Relaxed structures from a DFT study of Ta substituting for Si at the coincidence interface of Si-terminated CoSi2(111) with two sheets of graphene

They can include metastable forms and reference structures, such as a clean host or a free molecule. Learned potentials proposed many of the starting structures, and made any amorphous part.

A periodic cell (C84Co36Si71Ta), relaxed in r2SCAN+rVV10 with the first 69 atoms held:
192
Lattice="5.6295 9.7506 0 -11.259 0 0 0 0 20.6422" pbc="T T T"
C -9.938 0.454 15.361
C -2.432 0.453 15.366
C -4.844 0.918 15.366
C -1.091 0.918 15.361
C -7.257 1.382 15.364
C -3.504 1.382 15.369
C -9.669 1.847 15.358
C -5.916 1.847 15.364
C -8.33 2.31 15.364
C -0.823 2.311 15.358
C -3.235 2.775 15.366
C 0.517 2.775 15.361
C -5.648 3.239 15.358
C -1.894 3.239 15.364
C -8.061 3.704 15.366
C -4.308 3.704 15.361
C -6.72 4.168 15.361
C 0.786 4.169 15.366
C -1.627 4.632 15.364
C 2.126 4.632 15.369
C -4.04 5.097 15.358
C -0.287 5.098 15.364
C -6.452 5.561 15.358
C -2.7 5.56 15.364
C -5.112 6.025 15.361
C 2.394 6.025 15.366
C -0.019 6.489 15.358
C 3.735 6.489 15.364
C -2.432 6.954 15.366
C 1.321 6.954 15.361
C -4.844 7.419 15.366
C -1.091 7.419 15.361
C -3.504 7.883 15.369
C 4.002 7.883 15.364
C -5.916 8.348 15.364
C 1.59 8.347 15.358
C -0.823 8.812 15.358
C 2.929 8.811 15.364
C -3.236 9.276 15.366
C 0.517 9.275 15.361
C -1.895 9.74 15.364
C 5.611 9.74 15.358
Si -9.134 0.296 18.769
Si -5.378 0.299 18.769
Si -1.629 0.3 18.769
Si -3.504 3.547 18.769
Si 0.252 3.55 18.769
Si -7.258 3.551 18.769
Si -5.378 6.8 18.769
Si -1.629 6.801 18.769
Si 2.125 6.797 18.769
Co -9.133 2.464 19.424
Co -5.382 2.466 19.424
Co -1.626 2.467 19.424
Co -7.255 5.717 19.424
Co -3.503 5.714 19.424
Co 0.248 5.716 19.424
Co -5.382 8.966 19.424
Co -1.626 8.968 19.424
Co 2.126 8.964 19.424
Si -7.257 1.382 20.189
Si -3.504 1.382 20.186
Si 0.249 1.382 20.189
Si -5.38 4.632 20.189
Si -1.627 4.632 20.189
Si 2.126 4.632 20.186
Si -3.504 7.883 20.186
Si 0.249 7.883 20.189
Si 4.002 7.883 20.189
Si -9.134 2.462 1.069
Si -5.381 2.464 1.07
Si -1.628 2.464 1.07
Si -7.256 5.715 1.068
Si -3.504 5.715 1.069
Si 0.247 5.715 1.069
Si -5.38 8.963 1.069
Si -1.629 8.964 1.07
Si 2.125 8.964 1.07
Co -7.258 1.381 1.85
Co -3.504 1.381 1.849
Co 0.25 1.381 1.849
Co -5.381 4.632 1.849
Co -1.627 4.632 1.85
Co 2.126 4.631 1.845
Co -3.504 7.88 1.848
Co 0.249 7.88 1.849
Co 4.002 7.88 1.85
Si -9.134 0.296 2.593
Si -5.382 0.297 2.583
Si -1.626 0.297 2.582
Si -7.259 3.549 2.582
Si -3.504 3.549 2.583
Si 0.251 3.548 2.582
Si -5.38 6.798 2.594
Si -1.628 6.798 2.593
Si 2.126 6.795 2.582
Si -3.512 7.872 4.15
Si -7.267 1.369 4.152
Si -3.513 1.37 4.151
Si 0.243 1.368 4.151
Si -5.388 4.625 4.152
Si -1.637 4.624 4.152
Si 2.117 4.621 4.15
Si 0.238 7.87 4.152
Si 3.996 7.871 4.152
Co -9.142 0.283 4.9
Co -5.391 0.286 4.887
Co -1.635 0.287 4.887
Co -7.266 3.538 4.887
Co -3.513 3.538 4.887
Co 0.241 3.537 4.887
Co -5.385 6.791 4.9
Co -1.64 6.79 4.899
Co 2.116 6.787 4.887
Si -9.141 2.448 5.658
Si -5.39 2.455 5.661
Si -1.635 2.455 5.661
Si -7.259 5.708 5.659
Si -3.513 5.71 5.668
Si 0.235 5.708 5.659
Si -5.383 8.952 5.67
Si -1.641 8.951 5.669
Si 2.118 8.953 5.661
Si -9.141 0.261 7.211
Si -5.383 0.289 7.187
Si -1.639 0.29 7.187
Si -7.263 3.536 7.183
Si -3.513 3.531 7.187
Si 0.239 3.535 7.183
Si -5.365 6.801 7.212
Si -1.657 6.799 7.21
Si 2.118 6.789 7.184
Co -9.142 2.458 7.936
Co -5.39 2.452 7.948
Co -1.635 2.454 7.949
Co -7.269 5.7 7.936
Co 0.246 5.7 7.936
Co 2.119 8.953 7.947
Co -3.513 5.724 7.977
Co -5.368 8.945 7.979
Co -1.652 8.941 7.978
Si -7.261 1.363 8.577
Si -3.512 1.37 8.597
Si 0.235 1.366 8.586
Si -5.38 4.618 8.585
Si -1.644 4.619 8.576
Si 2.118 4.62 8.59
Si 0.24 7.878 8.586
Si 3.998 7.878 8.576
Ta -3.508 7.871 9.03
C -3.431 7.891 11.744
C -3.701 6.488 11.81
C -2.082 8.359 11.818
C -4.512 8.826 11.809
C -7.449 0.002 11.893
C -9.866 0.467 11.883
C -8.525 0.929 11.913
C 0.32 1.392 11.94
C -2.895 4.174 11.946
C -5.309 4.638 11.941
C -2.625 5.564 11.887
C -5.044 6.03 11.883
C -1.285 6.032 11.913
C -6.115 6.961 11.911
C -1.015 7.426 11.889
C 0.323 7.891 11.945
C -5.85 8.356 11.885
C 4.34 9.284 11.947
C -6.111 0.464 11.951
C -1.021 0.926 11.958
C -3.432 1.391 11.993
C -5.844 1.857 11.981
C -2.091 1.855 11.989
C -8.258 2.32 11.973
C -4.504 2.32 11.989
C -6.917 2.784 11.985
C 0.59 2.785 11.98
C -9.33 3.248 11.994
C -1.822 3.246 11.979
C -4.235 3.711 11.958
C -0.483 3.712 11.982
C -6.65 4.176 11.983
C 2.198 4.641 12.007
C -7.721 5.105 11.995
C -0.214 5.105 11.972
C 1.126 5.57 11.994
C -7.453 6.497 11.972
C 1.395 6.961 11.983
C 2.734 7.426 11.984
C 3 8.819 11.98
C 0.59 9.285 11.962
C 1.929 9.748 11.99

A slab (C84Co36Si71Ta), relaxed in r2SCAN+rVV10 with the first 69 atoms held:
192
Lattice="5.6295 9.7506 0 -11.259 0 0 0 0 30.24" pbc="T T F"
C -9.938 0.454 9.83
C -2.432 0.453 9.834
C -4.844 0.918 9.834
C -1.091 0.918 9.83
C -7.257 1.382 9.833
C -3.504 1.382 9.837
C -9.669 1.847 9.827
C -5.916 1.847 9.832
C -8.33 2.31 9.832
C -0.823 2.311 9.827
C -3.235 2.775 9.834
C 0.517 2.775 9.83
C -5.648 3.239 9.827
C -1.894 3.239 9.832
C -8.061 3.704 9.834
C -4.308 3.704 9.83
C -6.72 4.168 9.83
C 0.786 4.169 9.834
C -1.627 4.632 9.833
C 2.126 4.632 9.837
C -4.04 5.097 9.827
C -0.287 5.098 9.832
C -6.452 5.561 9.827
C -2.7 5.56 9.832
C -5.112 6.025 9.83
C 2.394 6.025 9.834
C -0.019 6.489 9.827
C 3.735 6.489 9.832
C -2.432 6.954 9.834
C 1.321 6.954 9.83
C -4.844 7.419 9.834
C -1.091 7.419 9.83
C -3.504 7.883 9.837
C 4.002 7.883 9.833
C -5.916 8.348 9.832
C 1.59 8.347 9.827
C -0.823 8.812 9.827
C 2.929 8.811 9.832
C -3.236 9.276 9.834
C 0.517 9.275 9.83
C -1.895 9.74 9.832
C 5.611 9.74 9.827
Si -9.134 0.296 13.237
Si -5.378 0.299 13.237
Si -1.629 0.3 13.237
Si -3.504 3.547 13.237
Si 0.252 3.55 13.237
Si -7.258 3.551 13.237
Si -5.378 6.8 13.237
Si -1.629 6.801 13.237
Si 2.125 6.797 13.237
Co -9.133 2.464 13.892
Co -5.382 2.466 13.892
Co -1.626 2.467 13.892
Co -7.255 5.717 13.892
Co -3.503 5.714 13.892
Co 0.248 5.716 13.892
Co -5.382 8.966 13.892
Co -1.626 8.968 13.892
Co 2.126 8.964 13.892
Si -7.257 1.382 14.658
Si -3.504 1.382 14.655
Si 0.249 1.382 14.657
Si -5.38 4.632 14.657
Si -1.627 4.632 14.658
Si 2.126 4.632 14.655
Si -3.504 7.883 14.655
Si 0.249 7.883 14.657
Si 4.002 7.883 14.658
C -6.291 0.407 6.457
C -2.538 0.407 6.457
C -8.703 0.871 6.457
C -4.951 0.871 6.457
C -7.363 1.335 6.457
C 0.143 1.335 6.457
C -9.776 1.8 6.457
C -2.27 1.8 6.457
C -4.682 2.264 6.457
C -0.93 2.264 6.458
C -7.095 2.728 6.456
C -3.342 2.728 6.457
C -5.755 3.193 6.457
C 1.751 3.193 6.457
C -8.167 3.657 6.457
C -0.661 3.657 6.458
C -3.074 4.121 6.457
C 0.679 4.121 6.458
C -5.487 4.586 6.457
C -1.734 4.586 6.458
C -4.146 5.05 6.457
C -7.899 5.05 6.457
C -6.559 5.514 6.457
C 0.947 5.514 6.458
C -1.466 5.979 6.458
C 2.287 5.978 6.458
C -3.878 6.443 6.457
C -0.125 6.443 6.458
C -6.291 6.907 6.457
C -2.538 6.907 6.458
C -4.951 7.371 6.458
C 2.556 7.371 6.457
C 0.143 7.836 6.457
C 3.896 7.836 6.458
C -2.27 8.3 6.457
C 1.483 8.3 6.457
C -4.682 8.764 6.458
C -0.929 8.764 6.457
C -3.342 9.229 6.457
C 4.164 9.229 6.457
C 1.751 9.693 6.457
C 5.504 9.693 6.458
Si -9.137 2.466 16.177
Si -5.38 2.467 16.176
Si -1.627 2.465 16.182
Si -7.258 5.714 16.179
Si -3.505 5.712 16.177
Si 0.248 5.713 16.177
Si -5.384 8.965 16.178
Si -1.628 8.965 16.18
Si 2.128 8.965 16.177
Co -3.506 1.381 16.949
Co -7.258 1.384 16.96
Co 0.25 1.38 16.952
Co -5.384 4.633 16.955
Co -1.628 4.633 16.953
Co 2.128 4.633 16.952
Co -3.506 7.88 16.959
Co 0.251 7.88 16.96
Co 4.002 7.877 16.955
Si -9.13 0.295 17.696
Si -5.385 0.296 17.695
Si -1.629 0.296 17.71
Si -7.259 3.542 17.699
Si -3.506 3.548 17.71
Si 0.25 3.548 17.711
Si -5.376 6.8 17.7
Si -1.627 6.803 17.695
Si 2.12 6.801 17.699
Si -3.535 1.359 19.239
Si 0.261 1.36 19.242
Si -1.637 4.647 19.243
Si 2.144 4.639 19.248
Si -7.266 1.373 19.265
Si -5.421 4.64 19.25
Si 3.992 7.837 19.251
Si -3.515 7.871 19.263
Si 0.24 7.871 19.264
Co -1.637 0.243 20.014
Co -9.136 0.284 20.001
Co -5.397 0.284 20
Co -7.267 3.539 20.007
Co -3.554 3.561 20.015
Co 0.278 3.561 20.016
Co -5.389 6.789 20.008
Co -1.638 6.798 20.001
Co 2.115 6.789 20.007
Si -9.136 2.451 20.79
Si -5.398 2.451 20.79
Si -7.266 5.706 20.79
Si -3.512 5.714 20.79
Si 0.239 5.715 20.79
Si -5.382 8.952 20.79
Si -1.636 8.956 20.788
Si 2.109 8.951 20.79
Ta -1.639 2.454 20.862
Si -9.15 0.291 22.305
Si -5.384 0.292 22.303
Si -7.268 3.54 22.312
Si -5.392 6.786 22.313
Si -1.637 6.78 22.305
Si 2.117 6.787 22.313
Si -1.638 0.235 22.375
Si -3.559 3.564 22.376
Si 0.283 3.562 22.374
Co -9.127 2.449 23.081
Co -5.408 2.45 23.079
Co -7.268 5.703 23.072
Co -3.52 5.72 23.081
Co 0.244 5.719 23.08
Co -5.38 8.94 23.081
Co 2.103 8.941 23.08
Co -1.637 8.954 23.074
Co -1.639 2.453 23.222
Si -7.268 1.356 23.737
Si -5.398 4.624 23.746
Si 2.12 4.623 23.747
Si -3.503 7.878 23.737
Si 0.227 7.876 23.736
Si 3.99 7.863 23.746
Si -3.538 1.356 23.77
Si 0.261 1.356 23.77
Si -1.639 4.646 23.77

A slab (C84Co36Si71Ta), relaxed in r2SCAN+rVV10 with the first 69 atoms held:
192
Lattice="5.6295 9.7506 0 -11.259 0 0 0 0 30.24" pbc="T T F"
C -9.938 0.454 9.83
C -2.432 0.453 9.834
C -4.844 0.918 9.834
C -1.091 0.918 9.83
C -7.257 1.382 9.833
C -3.504 1.382 9.837
C -9.669 1.847 9.827
C -5.916 1.847 9.832
C -8.33 2.31 9.832
C -0.823 2.311 9.827
C -3.235 2.775 9.834
C 0.517 2.775 9.83
C -5.648 3.239 9.827
C -1.894 3.239 9.832
C -8.061 3.704 9.834
C -4.308 3.704 9.83
C -6.72 4.168 9.83
C 0.786 4.169 9.834
C -1.627 4.632 9.833
C 2.126 4.632 9.837
C -4.04 5.097 9.827
C -0.287 5.098 9.832
C -6.452 5.561 9.827
C -2.7 5.56 9.832
C -5.112 6.025 9.83
C 2.394 6.025 9.834
C -0.019 6.489 9.827
C 3.735 6.489 9.832
C -2.432 6.954 9.834
C 1.321 6.954 9.83
C -4.844 7.419 9.834
C -1.091 7.419 9.83
C -3.504 7.883 9.837
C 4.002 7.883 9.833
C -5.916 8.348 9.832
C 1.59 8.347 9.827
C -0.823 8.812 9.827
C 2.929 8.811 9.832
C -3.236 9.276 9.834
C 0.517 9.275 9.83
C -1.895 9.74 9.832
C 5.611 9.74 9.827
Si -9.134 0.296 13.237
Si -5.378 0.299 13.237
Si -1.629 0.3 13.237
Si -3.504 3.547 13.237
Si 0.252 3.55 13.237
Si -7.258 3.551 13.237
Si -5.378 6.8 13.237
Si -1.629 6.801 13.237
Si 2.125 6.797 13.237
Co -9.133 2.464 13.892
Co -5.382 2.466 13.892
Co -1.626 2.467 13.892
Co -7.255 5.717 13.892
Co -3.503 5.714 13.892
Co 0.248 5.716 13.892
Co -5.382 8.966 13.892
Co -1.626 8.968 13.892
Co 2.126 8.964 13.892
Si -7.257 1.382 14.658
Si -3.504 1.382 14.655
Si 0.249 1.382 14.657
Si -5.38 4.632 14.657
Si -1.627 4.632 14.658
Si 2.126 4.632 14.655
Si -3.504 7.883 14.655
Si 0.249 7.883 14.657
Si 4.002 7.883 14.658
C -6.327 0.387 6.45
C -8.74 0.851 6.449
C -7.4 1.315 6.45
C -3.379 2.708 6.45
C -3.111 4.101 6.449
C -1.77 4.565 6.45
C -2.306 8.28 6.45
C -2.574 0.386 6.455
C -4.987 0.851 6.451
C 0.106 1.315 6.451
C -9.812 1.779 6.451
C -2.306 1.779 6.451
C -4.719 2.244 6.45
C -0.966 2.244 6.45
C -7.132 2.708 6.452
C -5.791 3.172 6.452
C 1.715 3.172 6.453
C -8.204 3.637 6.455
C -0.698 3.637 6.45
C 0.642 4.101 6.453
C -5.523 4.565 6.454
C -7.936 5.03 6.459
C -4.183 5.03 6.452
C -6.596 5.494 6.459
C 0.911 5.494 6.456
C -1.502 5.958 6.451
C 2.251 5.958 6.461
C -3.915 6.423 6.452
C -0.162 6.422 6.454
C -6.327 6.887 6.46
C -2.575 6.887 6.451
C -4.987 7.351 6.456
C 2.519 7.351 6.461
C 0.106 7.815 6.454
C 3.859 7.815 6.461
C 1.447 8.28 6.458
C -4.719 8.744 6.453
C -0.966 8.744 6.451
C -3.379 9.208 6.45
C 4.127 9.208 6.458
C 1.715 9.673 6.455
C 5.468 9.673 6.454
Si -9.135 2.464 16.179
Si -5.38 2.465 16.182
Si -1.629 2.465 16.182
Si -7.256 5.714 16.178
Si -3.505 5.713 16.181
Si 0.246 5.714 16.179
Si -5.382 8.965 16.179
Si -1.629 8.965 16.179
Si 2.124 8.966 16.178
Co -7.257 1.382 16.954
Co -3.504 1.381 16.951
Co 0.248 1.382 16.953
Co -5.38 4.631 16.953
Co -1.629 4.631 16.954
Co 2.126 4.63 16.95
Co -3.505 7.881 16.952
Co 0.247 7.882 16.952
Co 4.002 7.882 16.953
Si -9.134 0.298 17.69
Si -5.381 0.297 17.692
Si -1.628 0.298 17.692
Si -7.258 3.548 17.692
Si -3.505 3.546 17.706
Si 0.248 3.548 17.692
Si -5.381 6.797 17.692
Si -1.629 6.798 17.692
Si 2.124 6.798 17.68
Si -7.267 1.373 19.255
Si -3.514 1.378 19.254
Si 0.238 1.372 19.255
Si -5.386 4.62 19.256
Si -1.642 4.62 19.256
Si 2.115 4.622 19.253
Si -3.515 7.874 19.254
Si 0.238 7.874 19.255
Si 3.991 7.873 19.255
Co -9.144 0.29 19.99
Co -5.392 0.288 19.993
Co -1.637 0.287 19.994
Co -7.27 3.54 19.993
Co -3.514 3.54 20.024
Co 0.241 3.539 19.993
Co -5.391 6.792 19.994
Co -1.638 6.791 19.994
Co 2.114 6.789 19.974
Si -5.41 2.446 20.781
Si -1.618 2.445 20.781
Si -9.143 2.458 20.769
Si -7.266 5.706 20.774
Si -3.514 5.729 20.782
Si 0.238 5.706 20.774
Si -5.392 8.956 20.77
Si -1.636 8.956 20.769
Si 2.115 8.957 20.774
Si -9.145 0.288 22.282
Si -5.39 0.284 22.294
Si -1.641 0.283 22.294
Si -7.271 3.544 22.293
Si 0.241 3.543 22.293
Si -5.397 6.79 22.294
Si -1.633 6.789 22.294
Si 2.115 6.789 22.267
Ta -3.513 3.54 22.472
Co -5.467 2.412 23.113
Co -1.562 2.41 23.115
Co -9.144 2.466 23.066
Co -7.29 5.718 23.063
Co 0.26 5.718 23.062
Co -3.515 5.793 23.116
Co -5.403 8.949 23.068
Co -1.63 8.949 23.066
Co 2.114 8.93 23.063
Si 2.114 4.619 23.713
Si 0.234 7.874 23.713
Si 3.991 7.873 23.715
Si -7.353 1.321 23.758
Si -3.516 1.267 23.78
Si 0.326 1.322 23.761
Si -5.483 4.675 23.78
Si -1.546 4.675 23.783
Si -3.516 7.973 23.763
